compound & symmetry & system & theory & shortest Ar-Ru interatomic distance [angstrom] & shortest distance from Ar to any Ru site of the undistorted host lattice [angstrom] \\
\hline
Ru & P6_3/mmc, No. 194 & Ar_{i} defect, most stable site, Ar next to 4 Ru & r²SCAN & 2.08 & 1.49 \\